Calculated properties

| crystal | space group | method | remark | mean atomic volume [A^3/atom] |
|---|---|---|---|---|
| Zn4In2Ca | I4/mmm, no. 139 | PBEsol | - | 20.0 |
| VGe2 | P6222 | PET-MAD-S 1.6 (machine-learned potential) | - | 14.3 |
| Ga2ZnMg6 | P-62m, no. 189 | PBEsol | - | 19.4 |
| Ni3Co4Ir | P3m1, no. 156 | r²SCAN | - | 11.3 |
| Ni7Si3 | C2/m, no. 12 | PBEsol | - | 10.6 |
| HfZr4Zn5 | P4/mmm | PET-OMat-S (machine-learned potential) | - | 18.5 |
| ReUB4 | Cmmm, no. 65 | PET-OMat-S (machine-learned potential) | - | 10.3 |
| Sc2IrNi3 | R-3m | PET-OMat-S (machine-learned potential) | - | 14.4 |
| Co6TaTi | Pmm2, no. 25 | r²SCAN | doubtful | 12.1 |
| Sn6InRh4 | I-42m, no. 121 | PET-MAD-S 1.6 (machine-learned potential) | - | 21.1 |
| Zn3Cd2S2Te3 | R3m, no. 160 | Stillinger-Weber (force field) | - | 26.7 |
| TiHfS4 | P2_1, no. 4 | HSE06 | - | 18.7 |